First-principles data

Task: estimate the MACE-MPA-0 (machine-learned potential) result for TaS [P6₃/mmc].
Answer: lowest optical-branch frequency at the BZ center (negative for an imaginary mode) 109.2 cm⁻¹

Task: estimate the r2SCAN+rVV10 result for MgHgTe2 [P3m1].
Answer: effective mass of electrons 0.06 m_e

Task: estimate the PET-OMat-S (machine-learned potential) result for RbAg₃Te₂ [P-3m1].
Answer: E_form -0.4 eV atom⁻¹

Task: estimate the r2SCAN result for Ta₂ZrSi₂C₅ [P3m1] (constrained to the Ta₂TiSi₂C₅ lattice) (remark: without LO-TO splitting).
Answer: ω_max(Γ) 824 cm⁻¹

Q: What does r2SCAN give for cubic Laves phase HfV₂?
A: The ρ_calc is 9.612 g/cm³, the mean nearest-neighbor separation is 2.726 Å, the lattice parameter a is 7.290 Å and the mean Hf-site bond distance (CN = 16) is 3.056 Å.
In experiments on it, the density is 9.3 g/cm³ (Laves C15) and a = 7.386 Å (cubic).

Task: estimate the optB88-vdW result for LaCuAuGe2 [F222].
Answer: N(E) within ~0.4 eV of E_F 0.283 states/eV per atom

Task: estimate the TASK result for tetragonal BaO2 [I4/mmm] (-4.5% biaxial strain in the (110) plane, other dimensions held).
Answer: theoretical E_g 3.7 eV

Q: What does LDA give for BaCoIrO₆ [P312]?
A: The K_0 is 109 GPa.

Q: What does r2SCAN+SOC give for BaSnZnSb₂ [Cmc2₁] (under 3 GPa pressure)?
A: The theoretical E_g is 0.0 eV.

Task: estimate the r2SCAN result for ZrTiSi [P4/nmm].
Answer: lattice parameter a 3.799 Å, c-axis lattice parameter 7.326 Å, ρ_calc 5.252 g/cm³, mean nearest-neighbor separation 2.712 Å and mean interatomic distance between silicon and its 9 nearest neighbouring atoms 2.740 Å

Task: estimate the PBEsol result for MgPbSe2 [Pmn21].
Answer: cell volume per atom 26 Å^3/atom

Q: What does SCAN+rVV10 give for HfMo [Fd-3m]?
A: The cell volume per atom is 18 Å^3/atom.

Q: What does PBEsol give for Hf2N2S [Immm] (-2.4% uniaxial strain along [010])?
A: The σ_uniaxial (tensile > 0) is -5.718 GPa.

Q: What does r2SCAN+rVV10 give for Rb2PdAuF6 [Fm-3m]?
A: The E_form is -2.0 eV atom⁻¹.

Task: estimate the MACE-MPA-0 (machine-learned potential) result for MgPbSn₄Se₅S [Pm] (remark: doubtful: the cell and its end members may not have kept one structure).
Answer: energy relative to the composition-weighted average of MgPbSn₄Se₆ and MgPbSn₄S₆ in their P2/m forms -4.186 meV per atom

Task: estimate the r2SCAN result for SrPbF₆ [Fm-3m] (constrained to the SrThF₆ lattice).
Answer: lowest optical-branch frequency at the BZ center (negative for an imaginary mode) 77.24 cm⁻¹, one-third of the trace of the high-frequency dielectric tensor 1.851, long-wavelength refractive index n_∞ averaged over polarisation directions 1.361 and birefringence n_∥ − n_⊥ relative to the optic axis 0.000

Q: What does SCAN give for CoGe2 [Fm-3m]?
A: The N(E) within ~0.2 eV of E_F is 0.422 states/eV per atom and the mean Fermi speed is 6.476 10⁵ m/s.

Task: estimate the LDA result for MgAsO₃ [R-3].
Answer: effective mass of electrons 0.73 m_e

Q: What does r2SCAN give for TaNi2B4 [Immm]?
A: The theoretical E_g is 0.0 eV.

Q: What does PBEsol give for ordered CdS₀.₂₅Se₀.₅Te₀.₂₅ [R3m] (biaxially strained by +1% in the (10-10) plane)?
A: The lowest optical-branch frequency at the BZ center (negative for an imaginary mode) is 24.30 cm⁻¹.

Q: What does PBEsol give for Cs₂RbRhF₆ [R-3] (remark: without LO-TO splitting)?
A: The ω_max(Γ) is 532 cm⁻¹.

Task: estimate the CHGNet 0.3.0 (machine-learned potential) result for SrCd₂O₃ [Cmmm] (constrained to the SrCu₂O₃ lattice).
Answer: lowest optical-branch frequency at the BZ center (negative for an imaginary mode) -283.2 cm⁻¹

Task: estimate the HSE06 result for LiPtGa [P6₃/mmc] (remark: without LO-TO splitting).
Answer: ω_max(Γ) 451 cm⁻¹

Task: estimate the r2SCAN result for BeCuAgGeSe4 [I-4] (remark: without LO-TO splitting).
Answer: ω_max(Γ) 476 cm⁻¹